First-principles data

Task: estimate the N12 result for the (010) facet of intermetallic La2GaAl5 in #38 (13.2 Å thin film).
Answer: work function 3.2 eV